DFT results

| Formula | Symmetry | Method | NN Ti–Ir separation [Å] | NN Ti–Mo separation [Å] |
|---|---|---|---|---|
| intermetallic Ti3MoIr2 | No. 123 | r²SCAN | 2.67 | 2.67 |